Task: estimate the DFT-r2SCAN result for a lead-for-aluminum substitution (Pb_{Al}) (6-fold site) in Al4O8Sn (C2/m) (Pb doping level: 25%).
Answer: computed largest gap near E_F 2.434 eV and computed HOMO-LUMO gap 0.000 eV

Task: estimate the PBEsol+D3(BJ) result for GeN4SiZn2 (Pc).
Answer: computed largest gap near E_F 2.480 eV and computed HOMO-LUMO gap 2.480 eV